compound & space group & system & functional & result & expt. \\
\hline
LuRb3F6 & Ia-3 & - & r2SCAN+rVV10 & crystal density 4.19 g/cm³; E_coh per atom 4.77 eV per atom & - \\
Hf3Zn8Mg24Li4O40 & P1 & - & DFT-r2SCAN & crystal density 5.06 g/cm³; formation energy with respect to competing phases 97 meV atom⁻¹; E_coh per atom 5.07 eV per atom & - \\
Zn2Ir4NaKGe4 & P4mm & - & r2SCAN+rVV10 & crystal density 9.18 g/cm³; formation energy with respect to competing phases 33 meV atom⁻¹; E_coh per atom 4.64 eV per atom; N(EF) 0.29 per eV per atom & - \\
CaNiN (calcium nickel nitride) & P42/mmc & - & r2SCAN+rVV10 & crystal density 4.32 g/cm³; E_coh per atom 4.76 eV per atom & - \\
Th3Te & C2/m & no spin & DFT-r2SCAN & crystal density 10.92 g/cm³; E_coh per atom 5.51 eV per atom; N(EF) 0.929 per eV per atom & - \\
Nb12Ta4C15 & P3m1 & - & DFT-r2SCAN & crystal density 9.40 g/cm³; formation energy with respect to competing phases 37 meV atom⁻¹; E_coh per atom 7.85 eV per atom; N(EF) 0.30 per eV per atom & - \\
MoWCsO6F & P1 & - & r2SCAN+rVV10 & crystal density 5.55 g/cm³; formation energy with respect to competing phases -2 meV atom⁻¹; E_coh per atom 5.74 eV per atom & - \\
CsAuSn15Te15 & P1 & - & r2SCAN+rVV10 & crystal density 6.49 g/cm³; E_coh per atom 3.23 eV per atom; N(EF) 0.061 per eV per atom & - \\
BiAsTe3 & Fdd2 & - & r2SCAN+rVV10 & crystal density 6.57 g/cm³; formation energy with respect to competing phases 20 meV atom⁻¹; E_coh per atom 2.74 eV per atom & - \\
BeSO4 (beryllium sulphate) & R-3 & - & r2SCAN+rVV10 & crystal density 2.52 g/cm³; formation energy with respect to competing phases 37 meV atom⁻¹; E_coh per atom 5.04 eV per atom & BeSO4 (I-4): density = 2.4 g/cm³ (298 K) \\
NiPrSb2 & P4/nmm & - & DFT-r2SCAN & crystal density 7.67 g/cm³; formation energy with respect to competing phases 44 meV atom⁻¹; N(EF) 0.57 per eV per atom & - \\
InCu2S3 & Cc & - & DFT-r2SCAN & crystal density 4.72 g/cm³; formation energy with respect to competing phases -4 meV atom⁻¹; E_coh per atom 3.71 eV per atom; N(EF) 0.49 per eV per atom & - \\